Computed values

We ran r²SCAN+rVV10 on SbOCl (P2_1/c) and found that its E_form is -1.32 eV per atom. In the lab, SbOCl (monoclinic, P21/c) shows a formation enthalpy of -374 kJ/mol. We ran r2SCAN on Zn3Si2O7 (P2_1) and found that its E_form is -2.34 eV per atom. We ran r2SCAN on Rh3Zn2Si (P-3m1) and found that its E_form is -0.69 eV per atom. We ran r²SCAN+rVV10 on (NF4)(BF4) (P-43m) and found that its E_form is -1.59 eV per atom.